DFT results

When a neutral Sn vacancy in Au2In6Sn [P-3m1] (36-atom cell, from the pure elements) is calculated with PET-MAD-S 1.6 (machine-learned potential), the E_form is 0.36 eV. When a neutral N vacancy (next to 5 Ti and 1 V) in ZrTi6VN4 [Amm2] (24-atom cell, from the pure elements) is calculated with r²SCAN, the E_form is 4.56 eV. We ran r2SCAN+SOC on the neutral point defect B_i in Y6Ge2As3Se [P-1] (36-atom simulation cell, with respect to the elemental phases) (remark: doubtful: it includes the strain energy of another functional's geometry) and found that its E_form is 0.36 eV. We ran PBEsol on the neutral point defect In_Sc in YSc2InN4 [Cmmm] (32-atom simulation cell, with respect to the elemental phases) and found that its E_form is 4.23 eV. When the neutral point defect Vac_Ag (site 2 of 4) in Ag7Cu [P4/mmm] (32-atom simulation cell, Cu-rich chemical potentials) is calculated with SG4 (remark: doubtful: it includes the strain energy of another functional's geometry), the E_form is 1.21 eV. We ran r2SCAN+D3(BJ) on the neutral point defect Vac_Y in Y3PdAuAgIn3 [P3] (27-atom simulation cell, with respect to the elemental phases) (remark: doubtful) and found that its E_form is 3.32 eV. When the neutral point defect Ga_Ca (14-fold site) in Ca5MgGa2 [Fmmm] (32-atom simulation cell, with respect to the elemental phases) is calculated with LDA (remark: doubtful: it includes the strain energy of another functional's geometry), the E_form is 0.29 eV. We ran PET-MAD-S 1.6 (machine-learned potential) on the neutral point defect N_i in La2IrRh3Ga4 [P-4m2] (30-atom simulation cell, with respect to the elemental phases) and found that its E_form is 0.41 eV. When a neutral Sn-on-Ti antisite in Ti3SnH [Pm-3m] (35-atom cell, from the pure elements) is calculated with optB88-vdW (remark: doubtful: it includes the strain energy of another functional's geometry), the E_form is 1.15 eV. When a neutral H interstitial in KCdSbCl6 [P312] (27-atom cell, from the pure elements) is calculated with PBEsol, the E_form is 1.54 eV. We ran LDA on a neutral Ti-on-Zn antisite (next to 1 Ti, 6 Zn and 7 Zr) in Zr5TiZn6 [Cmmm] (36-atom cell, from the pure elements) (remark: doubtful: it includes the strain energy of another functional's geometry) and found that its E_form is 0.90 eV. When the neutral point defect H_i in Ba2Ru3O10 [P-1] (30-atom simulation cell, with respect to the elemental phases) is calculated with r²SCAN, the E_form is -2.00 eV. When the neutral point defect Hf_Zr in HfZr2TiO8 [C2/m] (36-atom simulation cell, with respect to the elemental phases) is calculated with r²SCAN (remark: doubtful: two programs disagree under PBEsol), the E_form is -0.25 eV. We ran PET-OMat-S (machine-learned potential) on the neutral point defect Ni_Se in a sheet of Ni5SiSe2 (32-atom simulation cell, with respect to the elemental phases) and found that its E_form is 3.12 eV. We ran BEEF-vdW on the neutral point defect Vac_Sc in LaY2ScP4 [P2/m] (32-atom simulation cell, with respect to the elemental phases) (remark: doubtful: it includes the strain energy of another functional's geometry) and found that its E_form is 6.21 eV. We ran MACE-MPA-0 (machine-learned potential) on the neutral point defect Vac_Cs in Cs2TeI4 [I4/mmm] (28-atom simulation cell, with respect to the elemental phases) and found that its E_form is 2.93 eV.